Calculated properties

LaSeO3F (P-1, #2), uniaxial strain ∥ [001]: -4.5%, transverse dimensions constant / r²SCAN / strain energy Es: 17.49 meV atom⁻¹ / longitudinal stress in uniaxial tension (+) or compression (−): -5.480 GPa
delafossite AgAlO2 (R-3m), -0.8% biaxial strain in the (0001) plane / PBEsol / strain energy Es: 1.871 meV atom⁻¹ / avg. in-plane stress (+ = tension): -3.063 GPa
Ga2Te5 (I4/m, #87), -1.2% biaxial strain parallel to (001) / WC / strain energy Es: 1.346 meV atom⁻¹ / avg. in-plane stress (+ = tension): -0.668 GPa
Ga3AlN4 (R3m), -1.6% uniaxial strain along [11-20] / GFN1-xTB (tight binding) / strain energy Es: 1.486 meV atom⁻¹ / longitudinal stress in uniaxial tension (+) or compression (−): -2.334 GPa
LaInTe2 (R3m, #160), uniaxial strain ∥ [11-20]: -1% / LDA / strain energy Es: 0.317 meV atom⁻¹ / longitudinal stress in uniaxial tension (+) or compression (−): -0.281 GPa
Ga3AlAs3Sb (R3m, #160), sheared by +2.4% between the [0001] and [1-100] axes / r²SCAN / strain energy Es: 1.667 meV atom⁻¹ / shear stress τ: 0.922 GPa
BaIrNiCu (R3m), +1.6% biaxial strain in the (0001) plane, other dimensions held / PET-OMat-S (machine-learned potential) / strain energy Es: 8.592 meV atom⁻¹ / avg. in-plane stress (+ = tension): 3.934 GPa
KAgZn3O4 (Cm), +1.6% biaxial strain in the (010) plane / MACE-MPA-0 (machine-learned potential) / strain energy Es: 2.987 meV atom⁻¹ / avg. in-plane stress (+ = tension): 2.057 GPa
Co2SbAsS2 (P2_1, #4), uniaxial strain ∥ [001]: +3% / r2SCAN+rVV10 / strain energy Es: 12.07 meV atom⁻¹ / longitudinal stress in uniaxial tension (+) or compression (−): 8.158 GPa
TiPt6Pd (P4/mmm), -2% biaxial strain in the (001) plane / PBEsol (remark: doubtful) / strain energy Es: 13.06 meV atom⁻¹
sinoite (Si2N2O), -1.6% biaxial strain parallel to (100) / PBEsol / strain energy Es: 5.143 meV atom⁻¹ / avg. in-plane stress (+ = tension): -4.281 GPa
GeCu2O4 (Fddd, #70), +2% biaxial strain parallel to (110) / CHGNet 0.3.0 (machine-learned potential) / strain energy Es: 1.680 meV atom⁻¹ / avg. in-plane stress (+ = tension): 1.179 GPa
SnSi6C (P-42m, #111), ε_biax = +2.4% in the (001) plane, all other strains zero / PBEsol / strain energy Es: 14.02 meV atom⁻¹ / avg. in-plane stress (+ = tension): 4.885 GPa
InGa4As2Sb3 (Imm2, #44), +2% biaxial strain parallel to (001) / PBEsol / strain energy Es: 5.496 meV atom⁻¹ / avg. in-plane stress (+ = tension): 1.564 GPa
ZrGeO4 (Cmmm, #65), +0.75% biaxial strain parallel to (001) / rigid-ion Morse (force field) / strain energy Es: 1.973 meV atom⁻¹ / avg. in-plane stress (+ = tension): 3.785 GPa
Zn2PN3 (Cmc2_1, #36), uniaxial strain ∥ [100]: +2% / LDA / strain energy Es: 3.553 meV atom⁻¹ / longitudinal stress in uniaxial tension (+) or compression (−): 5.516 GPa